Computed values

PbTiO4 (No. 65) (under biaxial strain of -1.2% in the (001) plane) was studied in DFT (PBEsol), where its CBM effective mass equals 0.30 mₑ.
PbSrTi2O6 (No. 225) was studied in DFT (PBE), where its CBM effective mass equals 0.65 mₑ.
Within PBE+D3, β-quartz GeO2 (P6222) is found to have a CBM effective mass of 0.38 mₑ.
Within r2SCAN meta-GGA, TiSiO4 (F-43m) is found to have a CBM effective mass of 3.87 mₑ.
ScGa4Al3N8 (No. 6) ([100] axis strained uniaxially by -1%) was studied in r2SCAN meta-GGA, where its CBM effective mass equals 0.26 mₑ.
Within DFT (PBEsol), InAl5N6 (No. 156) is found to have a CBM effective mass of 0.36 mₑ.
Within DFT (PBE), GaAlP2 (R3m) (-3% uniaxial strain along [1-100]) is found to have a CBM effective mass of 0.31 mₑ.
Within DFT (PBEsol), K2ReCl3Br3 (No. 160) (remark: doubtful) is found to have a CBM effective mass of 1.50 mₑ.
3R-MoS2 (R3m) (+1% biaxial strain in the (0001) plane) was studied in PBE+D3(BJ) (remark: doubtful), where its CBM effective mass equals 0.67 mₑ. Experiment gives MoS2 (P63/mmc) an electron mass of 0.85 m_e (approximate, electron-doped surface layer, density of order 1e13 cm-2, ARPES).
Within r2SCAN meta-GGA, orthorhombic LaTaO4 (under +4.5% shear between [100] and [010]) is found to have a CBM effective mass of 1.54 mₑ.
Sc4YAlN6 (No. 5) was studied in DFT (PBE) (remark: doubtful), where its CBM effective mass equals 0.26 mₑ.
Within DFT (PBEsol), Cu2Cd3P10 (No. 160) (under uniaxial strain of +1% in the [1-100] direction, other dimensions fixed) (remark: doubtful) is found to have a CBM effective mass of 0.22 mₑ.
Within DFT (PBEsol), Sr2BiTaO6 (No. 25) (remark: doubtful) is found to have a CBM effective mass of 2.19 mₑ.
Within r2SCAN meta-GGA, LiBiTiSnO6 (No. 146) ([11-20] axis strained uniaxially by +0.75%) (remark: doubtful) is found to have a CBM effective mass of 2.75 mₑ.
ZrSn2S5Se (P3m1) was studied in r2SCAN+D3(BJ), where its CBM effective mass equals 0.64 mₑ.
Ba4Zr3SnO12 (No. 123) (under biaxial strain of +2% in the (001) plane) was studied in r2SCAN meta-GGA, where its CBM effective mass equals 0.60 mₑ.
Within DFT-LDA, anti-Ruddlesden–Popper Ba4As2O is found to have a CBM effective mass of 0.21 mₑ.
Pb5Se4Te (C2/m) (at 0.5 GPa) was studied in DFT (PBEsol) (remark: doubtful: the gap is so narrow that the bands may be inverted), where its CBM effective mass equals 0.10 mₑ.
hexagonal LiZnSb (at a pressure of 6 GPa) was studied in PBE+D3, where its CBM effective mass equals 0.32 mₑ.
Within GLLB-SC, Hf3ZrO8 (No. 121) is found to have a CBM effective mass of 1.13 mₑ.
Within DFT (PBE), CdZnTe2 (No. 156) (under biaxial strain of +2% in the (0001) plane) is found to have a CBM effective mass of 0.06 mₑ.
LiBiO3 (R-3) was studied in DFT (PBE), where its CBM effective mass equals 0.37 mₑ.
Within PBE+D3(BJ), LiSe2NbO7 (No. 63) (remark: doubtful) is found to have a CBM effective mass of 1.28 mₑ.
Within PBEsol+D3, LiS2O2Cl (No. 44) is found to have a CBM effective mass of 1.59 mₑ.
NaPO3 (No. 160) was studied in r2SCAN meta-GGA, where its CBM effective mass equals 0.58 mₑ.
Zr6SiGeO16 (No. 5) (lattice fixed to that of Zr6TiGeO16) was studied in DFT (PBE) (remark: doubtful), where its CBM effective mass equals 1.67 mₑ.
Ca3P2 (No. 164) was studied in DFT (PBEsol), where its CBM effective mass equals 0.59 mₑ.
Pb2ZrGeN4 (Cm) was studied in DFT (PBEsol), where its CBM effective mass equals 0.50 mₑ.
Ba2HfPbO6 (No. 123) was studied in DFT (PBEsol) (remark: doubtful: the gap is so narrow that the bands may be inverted), where its CBM effective mass equals 0.17 mₑ.
tetragonal SrSnO3 (No. 140) ([001] axis strained uniaxially by +0.75%) was studied in DFT (PBEsol), where its CBM effective mass equals 0.29 mₑ.
Within PW91, Ga3AlP3As (No. 160) (remark: doubtful) is found to have a CBM effective mass of 0.16 mₑ.
Within WC, ScInAl2O6 (No. 146) ([0001] axis strained uniaxially by -1.5%) is found to have a CBM effective mass of 0.40 mₑ.